First-principles data

formula	space group	system	method	result
LaMo6Te8	R-3	(10-11) surface, slab: large	learned potential, on a structure that it relaxed and DFT didn't	MLIP adsorption energy of C (MLIP-relaxed structure, no DFT relaxation) 4.86 eV; MLIP adsorption energy of O (MLIP-relaxed structure, no DFT relaxation) 0.81 eV; carbon adsorption energy minus oxygen adsorption energy from a machine-learning force field (MLFF), on an MLFF-optimised structure not optimised by DFT 4.04 eV
Pd₅Se₄	P2₁/c	(102̄) slab, slab: large	learned potential, on a structure that it relaxed and DFT didn't	MLIP adsorption energy of C (MLIP-relaxed structure, no DFT relaxation) 3.36 eV; MLIP adsorption energy of CH₃ at the MLIP-relaxed geometry, without DFT relaxation 0.39 eV; adsorption energy difference (C minus CH₃) from a machine-learning interatomic potential at its own optimized geometry without DFT reoptimization 2.98 eV
Ni8Ag5ZnIn16	P3m1	(0001) surface, slab: large	learned potential, on a structure that it relaxed and DFT didn't	MLIP adsorption energy of C (MLIP-relaxed structure, no DFT relaxation) 4.03 eV; MLIP adsorption energy of CH₃ at the MLIP-relaxed geometry, without DFT relaxation 0.45 eV; adsorption energy difference (C minus CH₃) from a machine-learning interatomic potential at its own optimized geometry without DFT reoptimization 3.58 eV
NiRhGa2	Fm-3m	(110) surface, slab: large	learned potential, on a structure that it relaxed and DFT didn't	MLIP adsorption energy of C (MLIP-relaxed structure, no DFT relaxation) 3.37 eV; MLIP adsorption energy of CH₃ at the MLIP-relaxed geometry, without DFT relaxation 0.99 eV; adsorption energy difference (C minus CH₃) from a machine-learning interatomic potential at its own optimized geometry without DFT reoptimization 2.37 eV